First-principles data

amorphous InGaZnO4 generated with a cooling rate of 270 K/ps, O atom (neighbours Ga at 1.88 Å (which has 3 O), Zn at 2.05 Å (5 O), Zn at 2.10 Å (4 O), In at 2.17 Å (6 O); 2.9 Å from the defect) at an O vacancy (charge +1; the missing O was bonded to 1 In, 1 Ga and 2 Zn; nearest metals Ga at 1.6 Å, Zn at 2.1 Å, In at 2.3 Å, Zn at 2.7 Å and Ga at 3.4 Å) by HSE06 on r2SCAN geometries (remark: not checked against measurements; a learned potential made the glass; the structure isn't a minimum in HSE06; this form is never the stable one in HSE06) -> isotropic ¹⁷O hyperfine coupling -35.4 MHz, principal ¹⁷O hyperfine value (smallest in size) -22.9 MHz, principal ¹⁷O hyperfine value (middle in size) -23.3 MHz, principal ¹⁷O hyperfine value (largest in size) -60.1 MHz